{"formula": "Sr2SnPbH12", "sg": "R-3", "xc": "HSE03", "remark": "doubtful: it includes the strain energy of another functional's geometry", "alloy formation enthalpy from the R-3 parent compounds SrPbH6 and SrSnH6 [meV per atom]": 0.890}